Computed values

Task: estimate the rev-vdW-DF2//r2SCAN+rVV10 result for the reaction GeH4(g) → GeH3* + H* (dissociative adsorption) at the two atoms of one dimer (bare Si and bare Si) on otherwise Cl-covered Si(001)-2×1 (2.36 nm² cell) (remark: not checked against measurements).
Answer: E_ads of the unreacted molecule (negative = bound) -0.58 eV and reaction energy relative to the separated reactants -2.32 eV

Q: What does RPBE//rev-vdW-DF2 give for adsorbed MoBr₂ + adsorbed H → adsorbed MoBr + adsorbed HBr on Si-terminated tetragonal MoSi₂(112) (remark: this method puts whole depositions too far uphill)?
A: The reaction energy with each species adsorbed separately is 1.59 eV.

Q: What does LAK on r2SCAN geometries give for an O atom (bonded to 2 Ga and 1 Zn; 3.47 Å from the defect) at interstitial H (charge -1; as a hydroxyl; nearest metals Ga at 2.4 Å, In at 2.5 Å, Zn at 2.5 Å, In at 2.8 Å and In at 2.8 Å) in amorphous InGaZnO4 (cooled at 270 K/ps) (remark: such values missed their lab check; a learned potential made the glass; metals trap two of the electrons, and in HSE06 such forms are almost never as stable as charge +1; includes a lasting rearrangement of the glass)?
A: The ¹⁷O quadrupolar coupling constant C_Q is 4.54 MHz.

Task: estimate the HSE06 on r2SCAN geometries result for a Ga atom (neighbours O at 1.79, 1.86, 1.91 and 1.93 Å; nearest metal Zn at 2.88 Å; 3.27 Å from the defect) at interstitial H (charge 0; as H on metal; nearest metals Zn at 1.7 Å, Zn at 2.0 Å, In at 3.1 Å, Ga at 3.1 Å and Zn at 3.3 Å) in amorphous InGaZnO_x (In/Ga/Zn molar ratio 2/1/2) (remark: a learned potential made the glass; the structure isn't a minimum in HSE06; this method's Ga and In couplings were 30 to 70% too small in two measured radicals; the isotropic part lacks core polarization; this form is never the stable one in HSE06).
Answer: isotropic ⁶⁹Ga hyperfine interaction A_iso -31.3 MHz, principal ⁶⁹Ga hyperfine coupling constant of smallest magnitude -30.4 MHz, intermediate-magnitude principal value of the ⁶⁹Ga hyperfine tensor -31.2 MHz and principal ⁶⁹Ga hyperfine coupling constant of largest magnitude -32.3 MHz

Q: What does BEEF-vdW on rev-vdW-DF2 geometries give for an ordered monolayer of the amine C12H27N (R-NH2 → RNH2*, R = dodecyl) on bare m-HfO₂(001) surface (2.53 molecules per nm², 2 per cell) (remark: this kind of calculation missed its lab check; such changes were mostly too negative; includes a rearrangement of the surface)?
A: The surface-dipole contribution to the work function change on coating (vacuum-level step, no band bending) is -1.60 eV.

Q: What does harmonic transition-state theory on rev-vdW-DF2 give for the reaction Al(CH3)2Cl* → Al(CH3)2* + Cl* on Al-terminated γ-TiAl(110) precovered with 8.8 Cl per nm² (1.37 nm² cell) (remark: this method missed its lab check on clean surfaces' barriers; the surface itself rearranges; the layer rearranges into a lower form than its reference; an adsorbed state may be short-lived; the barrier may be far too high, as the path may not begin at the reactant's lowest pose; counts from the reactant's rearranged layer; the search may have missed a lower arrangement of the layer; may include a further rebuilding of the surface; the layer is metastable; getting through the layer probably has a higher barrier; may be too fast, as any rise to the separated fragments isn't counted)?
A: The log10(kf/s⁻¹) at 200 °C is -2.4, the log10(kf/s⁻¹) at 300 °C is -0.3 and the log10(kf/s⁻¹) at 400 °C is 1.2.

Q: What does r2SCAN + one-dimensional multiphonon theory with HSE06 coupling give for the Cᵢ defect in monoclinic Ga₂O₃ (net spin 0 μB at charge +4 and 1 μB at charge +3) (remark: one charge is never the lowest (negative U); from an extrapolated curve; near or past the s-wave limit, so it only shows fast capture; such values missed their lab check badly, and real capture can be far faster)?
A: The electron capture cross section by direct multiphonon emission at 300 K for the defect in charge state +4 is 8.5e-13 cm².

Q: What does r2SCAN+rVV10 give for the reaction Si-N + HF → Si-F + H-N of one molecule with one Si-N bond in a-SiCN:H (21 at.% H, Si₄₆N₃₂C₂₆H₂₈) (at one 1.79 Å bond picked for a low product, with the attacked Si bonded to 1 H and 3 N, and the leaving N to 3 Si at angles of 89° and 120° to the bond) (remark: the glass is a bond-switching model; this glass's gap and easiest reactions may be those of defects; the highest of 2 saddles)?
A: The zero-point energy correction to the transition-state energy relative to the free gas and the empty glass is 0.04 eV.

Task: estimate the rev-vdW-DF2 result for the MoOF adsorbate on Mo(110).
Answer: zero-point energy change on adsorption (ΔZPE) 0.04 eV, net QTAIM charge on the adsorbate -0.97 e, Δφ on adsorption at 1.12 nm² per adsorbate 0.30 eV and maximum harmonic vibrational wavenumber of the adsorbate 624 cm⁻¹

Task: estimate the HISS result for non-defect Si-O bond near the interface of a-SiO₂ covered by a-HfO₂ (1.3 Å into the amorphous SiO2 from interface 1, total charge 0, reaction: Si-O + HF → Si-F + H-O) (remark: one path at one site in one model; an end point may not be fully relaxed; not checked against measurements).
Answer: energy change from the isolated neutral site and gaseous HF to the final state 1.28 eV

Task: estimate the LAK on r2SCAN geometries result for a Zn atom (bonded to 6 O; to 4 O without the defect; 3.99 Å from the defect) at an O vacancy (charge +2; the missing O was bonded to 3 Ga; nearest metals Ga at 1.7 Å, Ga at 1.9 Å, Zn at 3.1 Å, Zn at 3.3 Å and Ga at 3.4 Å) in amorphous InGaZnO_x (In/Ga/Zn molar ratio 1/3/2) (remark: such values missed their lab check; a learned potential made the glass; includes a lasting rearrangement of the glass).
Answer: ⁶⁷Zn C_Q 17.4 MHz

Q: What does HSE06 hybrid DFT give for the O_N defect in h-BN [P6₃/mmc] (at the measured lattice, charge 0, spin 1/2, about Cs symmetry)?
A: The total net spin on boron atoms is 0.81 electrons, the total net spin on nitrogen atoms is 0.13 electrons and the total net spin on oxygen atoms is 0.06 electrons.

Q: What does DFT-LDA give for zincblende Al₀.₆₇Sc₀.₃₃N with 4.17% La cation substitution (stress-free, one quasi-random Al30Sc16La2N48 cell) (remark: not checked against measurements)?
A: The relative energy with respect to the wurtzite phase is 122.1 meV per formula unit.

Task: estimate the HSE06 on r2SCAN+rVV10 geometries result for antipolar Pbca-Hf₀.₅Zr₀.₅O₂ with 3.12% of the host cations replaced by calcium and 1.56% of the oxygen sites left vacant to compensate (clamped to the polar phase's (001) plane at +2% biaxial strain, in its own lowest orientation, one quasi-random Zr16Hf15CaO63 cell) (remark: not checked against measurements).
Answer: ΔE_HOMO relative to the polar Pca2_1 film, aligned at the anions -0.11 eV and CBM relative to the polar Pca21 film's CBM, anion-aligned 0.37 eV

Task: estimate the HSE06 on r2SCAN geometries result for an O atom (bonded to 2 In and 1 Ga at 1.85 to 2.10 Å) in amorphous InGaZnO_x (In/Ga/Zn molar ratio 3/1/1) (defect-free, quenched sample 1) (remark: such values missed their lab check; a learned potential made the glass).
Answer: ¹⁷O quadrupolar coupling constant C_Q 4.78 MHz

Task: estimate the r2SCAN+rVV10//rev-vdW-DF2 result for CHOH(a) → CH(a) + OH(a) on the rhodium (111) surface (remark: not checked against measurements; the slab's lower magnetic state isn't used).
Answer: reaction energy with each species adsorbed separately -0.86 eV

Q: What does DFT-LDA give for wz-Ga₀.₇₅Sc₀.₂₅N with a cation-site Lu concentration of 12.5% (stress-free, one quasi-random Ga30Sc12Lu6N48 cell, single domain) (remark: the same calculation in r2SCAN+rVV10 missed its lab check)?
A: The piezoelectric coefficient d33 is 24.5 pm/V, the piezoelectric coefficient d31 is -9.1 pm/V, the piezoelectric coefficient d15 is -3.2 pm/V and the clamped-film piezoelectric coefficient d33,f along c is 12.26 pm/V.

Task: estimate the transition-state theory on rev-vdW-DF2//r2SCAN+rVV10 result for the reaction O-H* + Mo(NMe2)4 → O-Mo(NMe2)3* + HNMe2 (Mo(NMe2)4 = tetrakis(dimethylamido)molybdenum) at a full inhibitor layer of (dimethylamino)trimethylsilane (bound by SiMe3(NMe2) + H* → SiC3H9* + C2H7N; 2.8 per nm²), less one molecule per cell, on amorphous SiO₂ surface with an OH density of 4.1 nm⁻² (1.45 nm² cell, gas at 10 Pa) (remark: not checked against measurements; from a constrained structure, not a true saddle; its electronic state is in doubt; one patch of a glass that a learned potential made; the slab has a lower form; with estimated vibrations).
Answer: log10(net TOF / s⁻¹) at 150 °C, without competing reactions -11.5, log10(net TOF / s⁻¹) at 250 °C, without competing reactions -10.3 and log10(net TOF / s⁻¹) at 350 °C, without competing reactions -9.4

Q: What does harmonic transition-state theory on optB88-vdW//rev-vdW-DF2 give for the reaction Ti(N(CH3)2)Cl2* → TiCl2* + N(CH3)2* on Si-terminated C54-TiSi2(111) (remark: the same calculation in rev-vdW-DF2 missed its lab check on barriers)?
A: The log10(kf/s⁻¹) at 200 °C is 8.2, the log10(kf/s⁻¹) at 300 °C is 8.9, the log10(kf/s⁻¹) at 400 °C is 9.4 and the log10(k_rev/s⁻¹) at 300 °C, per site at unit coverages is 10.6.

Q: What does r2SCAN-D4//ωB97X-D3(BJ) give for the gas-phase dissociative electron attachment e⁻ + TaEtCl2 → TaEtCl⁻ + Cl (remark: not checked against measurements; a ground state's spin is unsure)?
A: The 0 K thermochemical threshold energy is 4.33 eV.

Task: estimate the DD-PBE0 result for molecular O₂ trapped interstitially in an amorphous In/Ga/Zn oxide, In:Ga:Zn = 4:2:3 (at a site beside a void where it rests at charge 0 as a triplet O2 molecule, with O bonded to no metal, and O bonded to In at 2.59 Å) (remark: a learned potential made the glass; not checked against measurements, and a related check on crystals missed; one site in one model; includes a lasting rearrangement of the glass).
Answer: correlation energy U 0.55 eV

Q: What does transition-state theory on rev-vdW-DF2//r2SCAN+rVV10 give for the reaction CoCp2 → Co(C5H5)* + C5H5* (CoCp2 = bis(cyclopentadienyl)cobalt) at a full inhibitor layer of acetylacetone (enol) (bound by Hacac → C5H7O2* + ½ H2; 2.7 per nm²), less one molecule per cell, on bare Cu(111) (1.48 nm² cell, gas at 10 Pa) (remark: not checked against measurements; an unconfirmed saddle; the inhibitors move aside, over an unknown barrier; with estimated vibrations)?
A: The log10 k_fwd (k_fwd in s⁻¹, adsorbed reactant) at 250 °C is -5.0.

Q: What does detailed balance with unit sticking on rev-vdW-DF2 give for CH₃NCCH₂ adsorbed on Ru/Si-terminated CsCl-type RuSi(110) (remark: this method missed its lab check on binding energies)?
A: The log10(k_des/s⁻¹) at 200 °C is 0.3, the log10(k_des/s⁻¹) at 300 °C is 3.6 and the log10(k_des/s⁻¹) at 400 °C is 5.9.

Q: What does RPBE//rev-vdW-DF2 give for MoO₂I* → MoO₂* + I* on the Si-terminated Mo₃Si(110) surface (remark: the saddle is mainly another motion than the bond's breaking)?
A: The reaction barrier measured from the adsorbed reactant is 0.39 eV.

Q: What does rev-vdW-DF2//r2SCAN+rVV10 give for the reaction I* + H* → HI(g) (recombinative desorption) at neighbouring atoms of two dimers in one row (Ge-I and Ge-H) on otherwise clean Si(001)-2×1 (2.36 nm² cell) (remark: not checked against measurements; a state with two lone dangling bonds may have a lower, spin-polarized form)?
A: The reaction energy to the separated products is 1.67 eV.

Q: What does rev-vdW-DF2 give for N(CH3)2 adsorbed on Al-terminated θ-CuAl2(001) precovered with 13.7 O per nm² (1.46 nm² cell) (remark: the surface itself rearranges; the layer rearranges into a lower form than its reference; the layer has a lower arrangement that the search missed; may include a further rebuilding of the surface)?
A: The shortest interfacial N–Al bond, adsorbate N to surface Al is 1.98 Å, the intramolecular C–H bond length of the adsorbed species is 1.10 Å and the intramolecular C–N bond length of the adsorbed species is 1.49 Å.

Q: What does rev-vdW-DF2 give for Mo(HN(CH3)2)(N(CH3)2)2(NH2) adsorbed on Mo/N-terminated β-Mo2N(001)?
A: The net QTAIM charge on the adsorbate is -0.50 e, the Δφ on adsorption at 1.62 nm² per adsorbate is -1.24 eV and the maximum harmonic vibrational wavenumber of the adsorbate is 3431 cm⁻¹.

Task: estimate the r2SCAN+rVV10 result for Sm-doped tetragonal (P42/nmc) ZrO₂ with Sm on 6.25% of cation sites and compensating vacancies on 1.56% of O sites (stress-free, one quasi-random Zr30Sm2O63 cell) (remark: not checked against measurements).
Answer: shortest cell edge in the pseudocubic setting 5.105 Å, bpc (apc ≤ bpc ≤ cpc) 5.115 Å and longest pseudocubic axis 5.191 Å

Task: estimate the r2SCAN meta-GGA result for a free-standing 0.72 nm thick (0001) film of TaN [P6̄m2] (5 atomic layers, both faces Ta-terminated, 300 K, current along [1-100]) (remark: not checked against measurements; magnetic here, unlike the bulk, perhaps spuriously; functionals differ widely on its moments; another spin state competes).
Answer: ballistic Landauer conductance per width 5.95 G₀/nm, conductance per unit cross-section in the ballistic limit 0.639 ×10¹⁵ S/m², per-area ballistic conductance ratio (G/A)/(G/A)_bulk 17.8, conductivity normalised by its bulk value at the same constant τ 18.2 and ratio of majority-spin to total ballistic conductance 20 %

Q: What does r2SCAN-D4/SMD//B3LYP-D4 with no outer waters and a literature proton hydration energy give for the dissociation of aqueous [NiF₂(H₂O)₄] into H⁺ and [NiF₂(OH)(H₂O)₃]⁻ (remark: the same calculation in ωB97M-V/SMD missed its lab check; the method's mean absolute error on like measurements is 4.0 log units)?
A: The pKa (25 °C) is 14.5.

Task: estimate the harmonic transition-state theory on r2SCAN+rVV10//rev-vdW-DF2 result for the reaction SiH3SiH2SiH2* → SiH3SiH2* + SiH2* on Sc/Si-terminated ScSi(010) (axes c < a < b) (remark: the same calculation in rev-vdW-DF2 missed its lab check on barriers; the program warned about an electronic state).
Answer: log10(kf/s⁻¹) at 200 °C 5.5, log10(kf/s⁻¹) at 300 °C 6.8, log10(kf/s⁻¹) at 400 °C 7.7 and log10(k_rev/s⁻¹) at 300 °C, per site at unit coverages 2.5

Task: estimate the DFT-LDA result for Pca2_1 HfO₂:Ce (12.5% of cation sites) with the dopants placed in successive adjacent cation planes perpendicular to the polar phase's c axis (stress-free, Hf28Ce4O64 cell, single domain, axis 1 the long one and 3 along the polarization as counted from fluorite) (remark: not checked against measurements).
Answer: stiffness coefficient C44 90 GPa, stiffness coefficient C55 86 GPa and stiffness coefficient C66 127 GPa